First-principles data

crystal, space group, theory, result
hexagonal K3Bi, #194, DFT-LDA, polycrystalline shear modulus in the Voigt-Reuss-Hill approximation 7.25 GPa; modulus of elasticity (Hill average) 18.34 GPa; elastic tensor component C11 25.99 GPa; elastic tensor component C12 10.92 GPa; elastic tensor component C13 3.70 GPa
SnVN2F2, Pm, PET-OMat-S (machine-learned potential), polycrystalline shear modulus in the Voigt-Reuss-Hill approximation 49.08 GPa; modulus of elasticity (Hill average) 133.8 GPa